formula	space group	system	method	remark	result
ruthenium on the nitrogen site in freestanding monolayer h-BN	-	-	hybrid DFT (HSE06)	depends on the cell's size; a hybrid suits the metal reservoir poorly; a lower bound, as the guest's own compounds aren't counted; not checked against measurements	E^f[D^0] at the B-rich limit, with hcp Ru as the Ru reservoir 5.03 eV; E^f[D^0] at the N-rich limit, with hcp Ru as the Ru reservoir 7.70 eV
a-Al$_{3}$O$_{3}$N	-	one triplet O2 molecule, at one cell's lowest site, centred 2.13 Å from the nearest atom of the undisturbed glass, closest contact O to Al 2.28 Å, at rest	r²SCAN+rVV10	a learned potential made the glass; bonds of the glass change; the search can miss sites where the gas takes an electron or reacts; the gas is partly an ion, which semilocal DFT favours	harmonic vibrational frequency of the guest's highest mode with the glass atoms frozen 1450 cm-1; 2nd highest harmonic eigenfrequency of the guest with the glass immobilised 310 cm-1; 3rd highest harmonic frequency from the guest-only partial Hessian 280 cm-1; 4th highest harmonic frequency of the guest (host atoms fixed) 230 cm-1; 5th highest harmonic frequency of the guest (host atoms fixed) 220 cm-1; 6th highest harmonic frequency of the guest (host atoms fixed) 170 cm-1
Cl–Si(100)(2×1) with one Si–Cl bond per dimer atom	-	C atom (in CH3; bonded to 3 H, and to Si of the surface) of reacted ZnMe2 (split into CH3ClZn (with Cl from the slab, with no bond to the surface) and CH3 (on Si)), coverage 0.85 per nm²	r²SCAN ΔSCF on r²SCAN+rVV10 geometries	its lab check passed, but had no case like this; other products may be lower	E$_{B}$(C 1s) (adsorbate-free surface E$_{vac}$ = 0, calibrated to one experimental line) 289.24 eV
Pd$_{2}$Al$_{3}$	P-3m1	free-standing (11-20) slab, 0.21 nm thick,, 1 atomic layer, 300 K, current along [0001]	PBEsol on rescaled r²SCAN geometries	not checked against measurements	G$_{ball}$/W 3.58 G₀/nm; ballistic conductance per unit area 1.32 ×10¹⁵ S/m²; ratio of ballistic conductance per cross-sectional area to that of the bulk 2.86; conductivity ratio σ/σ$_{bulk}$ assuming equal, constant relaxation times 2.75
amorphous In-Ga-Zn-O (In:Ga:Zn = 1:1:2)	-	In atom (with a share of the trapped electrons; neighbours O at 2.17, 2.19, 2.25, 2.43 and 2.57 Å; nearest metal Zn at 2.69 Å; 1.89 Å from the defect) at an O vacancy (charge 0; the missing O was bonded to 2 In and 2 Zn; nearest metals Zn at 1.6 Å, In at 1.9 Å, In at 2.4 Å, Zn at 2.6 Å and Ga at 3.3 Å)	HSE06 ΔSCF on r²SCAN geometries	not checked against measurements; a learned potential made the glass	ΔE$_{B}$(In 3d) with respect to the pristine-film In average -0.14 eV
SiO2 on the polar faces of 4H-SiC	-	O atom (bonded to 2 Si at 1.59 to 1.60 Å with an angle of 133°; 3.0 Å from the defect's centre; 1.8 Å into the amorphous SiO2 from the interface at the C face (000-1) of 4H-SiC) at a C dangling bond (backed by three Si) with added F (charge 0; 0.2 Å into the 4H-SiC from the interface at the C face (000-1) of 4H-SiC) in a stack	HSE06 ΔSCF	atoms' shifts narrowly missed their lab check; one small model of the interface	O 1s core-level shift (CLS) referenced to the same atom in the defect-free cell -0.21 eV
a shorted capacitor of polar (Pca21) Hf0.5Zr0.5O2 (001) between W(110) electrodes	-	8 cation planes thick, ordered alloy, bcc W strained to fit the film, abrupt single-domain model, polarization counted from cubic fluorite, with Ru in place of the metal of the electrode's first plane at its top interface, polarized toward the top interface, planes counted from the interface that the polarization points away from	r²SCAN+rVV10	not checked against measurements; an electrode reconstructed	local cation–anion polar displacement normal to the interface at cation plane 2 0.31 angstrom; local cation–anion polar displacement normal to the interface at cation plane 3 0.32 angstrom; local cation–anion polar displacement normal to the interface at cation plane 4 0.33 angstrom; local cation–anion polar displacement normal to the interface at cation plane 5 0.33 angstrom; local cation–anion polar displacement normal to the interface at cation plane 6 0.34 angstrom; local cation–anion polar displacement normal to the interface at cation plane 7 0.35 angstrom
beta-Ga2O3	C2/m	C on O's site, charge -1, spin 1/2, on the O site with 3 Ga at a mean 1.87 Å, about Cs symmetry, nucleus: C with 3 Ga at 1.87 to 1.90 Å, part of the defect and with the most spin	PBEsol on HSE06 geometries	-	¹³C Fermi contact term a 71.3 MHz; anisotropic ¹³C HFC A$_{aniso}$ (A∥ = A$_{iso}$ + 2A_aniso) 64.7 MHz; local spin population from Voronoi analysis 0.751 electrons
one Cu atom adsorbed on two Ag monolayers grown pseudomorphically on Ru(0001)	-	-	DFT (PBEsol)	the same calculation in r2SCAN+rVV10 missed its lab check on metal adatoms; a lower site may have been missed; the adatom is metastable, as it's lower once it enters or rearranges the surface; the added element's arrangement is assumed	adatom binding energy relative to the free atom (negative = bound) -2.713 eV
orthorhombic antipolar ZrO$_{2}$ (space group No. 61, Pbca) containing europium on 6.25% of its cation sites and charge-balancing oxygen vacancies on 1.56% of its O sites	-	stress-free, one quasi-random Zr30Eu2O63 cell	HSE06 on r²SCAN+rVV10 geometries	not checked against measurements	energy relative to the polar orthorhombic Pca2_1 phase -0.2 meV per formula unit
Zr(CH3O)(MeCp)2 adsorbed on Si-terminated ZrSi2(021) (axes c < a < b)	-	-	rev-vdW-DF2	-	C–O bond length in the adsorbate 1.43 angstrom
short-circuited asymmetric capacitor of tetragonal BaTiO$_{3}$ (001) (P4mm) on SrRuO$_{3}$(001) with SrO termination, topped by Ir(001)	-	17 cation planes thick, ending in TiO2, cubic perovskite SrRuO3 and fcc Ir strained to fit the film, abrupt single-domain model, polarized away from the top interface, reached by spontaneous reversal from the opposite polarity, at the interface that the polarization points away from	r²SCAN+rVV10	not checked against measurements	areal density of O(film)–Ir(electrode) contacts 12.7 per nm²; smallest interatomic separation between film-side O and electrode-side Ir 2.04 angstrom; interatomic distance averaged over O(film)···Ir(electrode) contacts 2.05 angstrom; areal density of Ti(film)–Ir(electrode) contacts 25.4 per nm²; smallest interatomic separation between film-side Ti and electrode-side Ir 2.87 angstrom; interatomic distance averaged over Ti(film)···Ir(electrode) contacts 2.87 angstrom